{"formula": "amorphous In-Ga-Zn-O (In:Ga:Zn = 5:1:3)", "case": "O atom (bonded to 3 In and 1 Zn; 3.12 Å from the defect) at an O vacancy holding one H (charge +1; as H on metal; the missing O was bonded to 2 In and 2 Zn; nearest metals Zn at 1.8 Å, In at 2.2 Å, In at 2.2 Å, Zn at 2.9 Å and Zn at 3.5 Å)", "xc": "r2SCAN", "remark": "not checked against measurements; a learned potential made the glass; without the cell's charged background, about 0.2 eV higher per unit of positive charge; with the core hole its sign may differ", "ΔEB(O 1s, initial state) with respect to the pristine-film O average [eV]": 0.41, "initial-state ΔBE(O 1s) vs. the same atom without the defect [eV]": 0.04}
{"formula": "4H-silicon carbide", "sg": "P6₃mc", "case": "vacancy–P complex (V_Si–P_C), 4H polytype, charge state -3, C_3v symmetry", "xc": "PBEsol at r2SCAN's lattice", "⟨d(P–Si)⟩ over 3 Si neighbors of the defect P [Å]": 2.223}
{"formula": "vacuum-separated Hf₀.₅Zr₀.₅O₂ (001) slab containing 6 cation planes and constructed from the tetragonal structure (space group P42/nmc)", "case": "indexed with a = 3.6 Å, b = 3.6 Å, c = 5.2 Å, alternating Hf/Zr layers, coverage of 4 H₂O per 26 Å² surface cell on each side", "xc": "LDA on r2SCAN+rVV10 geometries", "remark": "not checked against measurements; it may have no barrier to the lower form; some molecules are loosely bound and turn easily; sensitive to the arrangement of H; only metastable", "absolute difference in E_vac between the top and bottom surfaces [eV]": 0.08}
{"formula": "reaction CoCp(CO)2* → Co(cyclo[CCHCHCHCH])(CO)2* + H* on Si-terminated CoSi2(111) precovered with 6.1 I per nm²", "case": "in-plane cell area 1.49 nm²", "xc": "RPBE//rev-vdW-DF2", "remark": "the layer rearranges into a higher form than its reference, and a lower one may exist; the search may have missed a lower arrangement of the layer; the reactant is unbound in this method, so this means little", "activation energy (Ea) relative to the adsorbed reactant state [eV]": 3.30}
{"formula": "elementary step Ti(CH₃)Cl₃* → Ti(CH₃)Cl₂* + Cl* on the Al termination of Al₃Ti(110) at 17.1 nm⁻² H precoverage", "case": "in-plane cell area 1.4 nm²", "xc": "rev-vdW-DF2", "remark": "this method missed its lab check on clean surfaces' barriers; the search may have missed a lower arrangement of the layer", "activation energy (Ea) relative to the adsorbed reactant state [eV]": 0.14}
{"formula": "AlN (aluminum nitride)", "case": "Hf–Ge complex (Hf_Al–Ge_Al), charge -1, spin 1/2, about Cs symmetry, nucleus: Ge with 3 N at 1.99 to 2.00 Å and 1 Hf at 2.59 Å, part of the defect, 2.59 Å from the atom with the most spin", "xc": "r2SCAN on HSE06 geometries", "⁷³Ge quadrupolar coupling constant [MHz]": 58.4, "Voronoi atomic spin population ρ [electrons]": 0.166}
{"formula": "amorphous oxide of Ga and Zn in the atomic ratio 5:1", "case": "O atom (bonded to 2 Ga and 1 Zn; 3.71 Å from the defect) at interstitial H (charge +1; as a hydroxyl; nearest metals Ga at 2.3 Å, Zn at 2.3 Å, Ga at 2.6 Å, Ga at 2.7 Å and Ga at 2.8 Å)", "xc": "LAK on r2SCAN geometries", "remark": "such values missed their lab check; a learned potential made the glass; includes a lasting rearrangement of the glass", "¹⁷O C_Q [MHz]": 5.32}
{"formula": "cassiterite (stannic oxide)", "case": "Y-on-Sn substitution (Y_Sn), charge +1, spin 1, about C2v symmetry, nucleus: Y with 6 O at 2.12 to 2.40 Å, part of the defect, 2.4 Å from the atom with the most spin", "xc": "PBEsol on HSE06 geometries", "remark": "not a gapped ground state in this method; the isotropic part lacks core polarization", "isotropic HFCC of ⁸⁹Y [MHz]": 2.92, "A_dip(⁸⁹Y) (A∥ = A_iso + 2A_dip) [MHz]": -0.01}
{"formula": "bixbyite In2O3", "sg": "Ia-3", "case": "Ge on In's site next to Si on In's site, charge +2, C1 symmetry, local vibrational mode: the highest of 5 found about its light atoms, mainly a stretch of O-Si", "xc": "r2SCAN", "modal KE fraction (O neighbour, 1.67 Å from defect Si)": 0.67, "kinetic energy distribution (KED) fraction for the Si atom in the defect": 0.25, "modal KE fraction (O neighbour, 1.69 Å from defect Si)": 0.04, "angle of the mode eigenvector to a ⟨111⟩ axis at the defect's silicon atom [°]": 20}
{"formula": "amorphous In-Ga-Zn oxide (In:Ga:Zn = 1:1:4)", "case": "O atom (bonded to 4 Zn; 3.80 Å from the defect) at interstitial H (charge -1; as a hydroxyl; nearest metals Zn at 2.5 Å, Zn at 2.5 Å, Zn at 2.5 Å, Zn at 2.8 Å and Ga at 3.2 Å)", "xc": "r2SCAN", "remark": "not checked against measurements; a learned potential made the glass; it may ionize in a larger cell; metals trap two of the electrons, and in HSE06 such forms are almost never as stable as charge +1; without the cell's charged background, about 0.2 eV higher per unit of positive charge; with the core hole its sign may differ", "ΔEB(O 1s, initial state) with respect to the pristine-film O average [eV]": -0.27, "initial-state ΔBE(O 1s) vs. the same atom without the defect [eV]": 0.07}
{"formula": "LaF₃ surface with (0001) orientation", "case": "ligand transfer F* + SiHCl3 → Cl* + SiHFCl2, which hands Cl to a top La atom (originally bonded to 9 F), surface area of 1.33 nm² per cell", "xc": "RPBE//r2SCAN+rVV10", "remark": "r2SCAN+rVV10 missed its lab check on barriers; a higher saddle may lie on the way; other bonds change too", "energy barrier from the adsorbed state [eV]": 0.01, "relative energy of the transition state, with the separated reactants as zero [eV]": 0.52, "reverse reaction barrier with the products still adsorbed [eV]": 0.48}
{"formula": "amorphous SiO₂ with one OH group to six Si, containing one interstitial Y atom", "case": "net charge +1, mean of the cells", "xc": "r2SCAN", "remark": "the glass is a bond-switching model; a saddle is unconfirmed", "Bader charge of yttrium (Y) at the saddle point of the diffusion hop [e]": 2.24, "net spin moment at the transition state of migration [μ_B]": 0.0, "nearest-neighbor distance of Y at the transition state of migration [Å]": 1.95, "E_strain(TS) of the amorphous host, migration [eV]": 9.63}